First-principles data

| crystal | space group | system | method | remark | result |
|---|---|---|---|---|---|
| gaseous Fe(PF3)⁻ | - | quartet, anion of: (trifluorophosphine)iron | r2SCAN-D4//ωB97X-D3(BJ) | - | relative electronic energy of the sextet (quartet = 0) 0.33 eV |
| (101) surface of α-cristobalite SiO2 with a single-silanol density of 4.9 nm⁻² | - | surface O atom (bonded to 2 Si; 1.9 Å below the surface's top heavy atom; one of 12 alike) | r2SCAN ΔSCF on r2SCAN+rVV10 geometries | its lab check passed, but had no case like this | O 1s binding energy (referenced to the vacuum level, calibrated to one measured line) 538.04 eV; XPS chemical shift of O 1s from the substrate component 0.07 eV; initial-state contribution to the substrate-referenced oxygen 1s binding-energy shift -0.04 eV; O 1s core-level shift from the substrate line (final-state part only) 0.11 eV |
| amorphous InGaZnO4 (cooled at 270 K/ps) | - | In atom (bonded to 5 O; to 6 O without the defect; 2.35 Å from the defect) at an O vacancy (charge +2; the missing O was bonded to 1 In and 2 Ga; nearest metals Ga at 1.6 Å, Ga at 2.1 Å, In at 2.3 Å, In at 3.3 Å and Zn at 3.6 Å) | DFT-r2SCAN | not checked against measurements; a learned potential made the glass; includes a lasting rearrangement of the glass; without the cell's charged background, about 0.2 eV higher per unit of positive charge; with the core hole its sign may differ | initial-state In 1s core-level binding energy shift relative to the In average in the defect-free film 0.32 eV; change in the atom's initial-state In 1s binding energy on introducing the defect 0.32 eV |
| cyclo[C(CCH)CHCHCHCHCH]* on Mo(110) | - | - | detailed balance with unit sticking on r2SCAN+rVV10//rev-vdW-DF2 | the same calculation in rev-vdW-DF2 missed its lab check on binding energies | log10 of the rate constant for desorption in s⁻¹ at 200 °C -46.3; log10 of the rate constant for desorption in s⁻¹ at 300 °C -34.8; log10 of the rate constant for desorption in s⁻¹ at 400 °C -26.8 |
| HfO2:Cd (Pca2₁, 3.12% cation-site substitution, 1.56% of O sites vacant for charge balance) | - | fully relaxed, one Hf31CdO63 SQS, uniform switching through the tetragonal P4_2/nmc structure | DFT-PBEsol | the same calculation in r2SCAN+rVV10 missed its lab check; real films switch at far lower fields | ideal coercive field from the steepest point of the switching energy profile, forward 15.7 MV/cm; intrinsic Ec from the steepest slope of the path (backward) 14.1 MV/cm |
| tungsten (110) surface, bare before adsorption, with 1.2 × 10¹⁴ O atoms/cm² adsorbed | - | cell area 0.85 nm² | RPBE//r2SCAN+rVV10 | r2SCAN+rVV10 missed its lab check on level shifts | surface work function 4.65 eV; ΔΦ relative to the unmodified surface 0.01 eV |
| p(2×2) asymmetric-dimer reconstruction of clean Si(100) | - | surface Si atom (bonded to 3 Si, and to N of the adsorbate; 0.5 Å below the adsorbate-free surface's top heavy atom) beside intact adsorbed benzotriazole, 0.85 nm⁻² coverage | HSE06 ΔSCF on r2SCAN+rVV10 geometries | its lab check passed, but had no case like this | Si 2p3/2 XPS peak position on a binding-energy scale zeroed at the adsorbate-free surface's vacuum level and calibrated with one measured line 105.24 eV; XPS chemical shift of Si 2p3/2 from the substrate component 0.95 eV |
| otherwise hydrogen-covered silicon (001)-(2×1) surface | - | reaction Ge2H6(g) → Ge2H5* + H* (dissociative adsorption) at the two atoms of one dimer (bare Ge and bare Ge), surface supercell of 2.36 nm² | transition-state theory on rev-vdW-DF2//r2SCAN+rVV10 | r2SCAN+rVV10 missed its lab check on barriers | base-10 logarithm of the per-site rate (s⁻¹, per free site) of barrier crossing from the gas at 1 Torr and 400 °C 0.6; base-10 logarithm of the per-site rate (s⁻¹, per free site) of barrier crossing from the gas at 1 Torr and 600 °C 0.9; base-10 logarithm of the per-site rate (s⁻¹, per free site) of barrier crossing from the gas at 1 Torr and 800 °C 1.1; base-10 logarithm of the per-site rate (s⁻¹, per free site) of barrier crossing from the gas at 1 Torr and 1000 °C 1.3; log10(k/s⁻¹) from the adsorbed state at 400 °C 8.3; log10(k/s⁻¹) from the adsorbed state at 600 °C 9.2 |
| Hf(OEt)4 adsorbed on hydroxylated α-Al2O3(0001), with 15.3 bridging OH per nm² | - | adsorbed as the whole molecule, 0.73 per square nanometre | r2SCAN+rVV10 | - | Bader net charge on the adsorbed molecule or its fragments 0.01 e; vacuum energy level shift on adsorption -0.19 eV |
| V–Ru pair (neutral atoms, isolated) | - | vs. Ecm, classical scattering on the repulsive part of V(r), lowest state found | scalar-relativistic CCSD(T) | not checked against measurements; a point of its curve is missing; less sure, as one determinant describes the pair poorly | elastic momentum-transfer cross section Qm at 100 eV 3.54 Å²; elastic momentum-transfer cross section Qm at 300 eV 2.33 Å²; elastic momentum-transfer cross section Qm at 1000 eV 1.35 Å²; elastic momentum-transfer cross section Qm at 3000 eV 0.697 Å² |
| C3H8NO2S⁺ in water | - | singlet, protonated at amine N, carboxyl O and thiol S; ligand, in any protonation state: L-cysteinate | ωB97M-V/SMD//B3LYP-D4 with no outer waters | - | highest occupied molecular orbital (HOMO) energy -9.690 eV; lowest unoccupied molecular orbital (LUMO) energy (state may be diffuse) 0.701 eV; implicit-solvent free energy of solvation -314.4 kJ/mol; μ (center-of-mass origin) 7.75 D |
| bare monoclinic HfO2(-111) | - | ligand transfer O* + BF3 → O-BF2* + F*, which hands F to a top Hf atom (originally bonded to 6 O), 1.31 nm² cell | rev-vdW-DF2//r2SCAN+rVV10 | not checked against measurements; the ligand ends on another atom | reaction energy relative to the separated reactants, at the most favorable site found -1.92 eV |
| Ru | P63/mmc | Ti_Ru–Ti_Ru defect pair, 2.83 Å pair in a 96-site cell, parent sites 2.71 Å apart, 4 host atoms common to both first shells | DFT-r2SCAN | - | relaxation volume difference ΔΩ_rel (pair minus sum of isolated defects) 0.3 Å^3; largest displacement among the host lattice atoms 0.04 Å; Ti Bader charge 1.39 e; nearest Ti–Ru separation 2.63 Å; displacement of Ti from the ideal lattice site 0.06 Å |
| Mg–In pair (neutral atoms, isolated) | - | energies in the center-of-mass system, collision at zero impact parameter, lowest state found | scalar-relativistic MP2 | not checked against measurements | classical turning point at 1 eV 2.225 Å; classical turning point at 3 eV 1.974 Å; classical turning point at 10 eV 1.608 Å; classical turning point at 30 eV 1.294 Å; classical turning point at 100 eV 1.007 Å; classical turning point at 300 eV 0.764 Å |
| NiSi | Pnma | randomly distributed Ni vacancies, 12.0 defects per 100 lattice sites, i.e. 24% of the Ni sublattice | DFT-PBEsol | a cell changed shape, which a film might not allow | rms displacement u_rms of atoms from their lattice sites 0.24 Å; largest principal strain against the perfect crystal at equal volume (in any cell, uncertain by up to 2 points) 6.3 % |
| 4-layer stack of MoSi2N4 in AbBcBbA BcCaCcB AbBcBbA BcCaCcB stacking | - | stacking written from the bottom layer up, anion sites capitalized | optB86b-vdW | not checked against measurements | calculated VBM–CBM gap 1.57 eV |
| metathesis reaction MoF6 + SiCl4 → MoClF5 + SiCl3F in the gas phase | - | - | ωB97X-D3(BJ) | - | length of the first reactant's molybdenum–fluorine bond undergoing reaction 1.82 Å; MBO(Mo–F) for the reacting bond in the first reactant 0.97; q_Hirshfeld(Mo) in the first reactant 1.15 e; length of the silicon–chlorine bond that reacts in the second reactant 2.02 Å; second-reactant Mayer bond order for the Si–Cl bond that undergoes reaction 1.25; net atomic charge of Si in the second reactant from Hirshfeld analysis 0.34 e |
| intermediate of the gas-phase reaction SiCl(CH3)3 + Si(NH2)(OSiH3)3 → Si(CH3)3(NHSi(OSiH3)3) + HCl | - | singlet, whose only reacting bonds are the old H-N and the new Si-N; second reactant: a molecular model of an amino group on oxide; surface modeled: silicon oxynitride | r2SCAN-D4//ωB97X-D3(BJ) | not checked against measurements | H(298 K) − ΣH(free reactants, 298 K) 14.3 kJ/mol |
| Pt substituting for one Si atom at a depth of 5.6 Å in Si-terminated ZrSi2(021) | - | axes c < a < b | rev-vdW-DF2 | this method missed its lab check on pure metals | E_sub (Pt replacing Si, solid Pt and Si as references) 0.40 eV |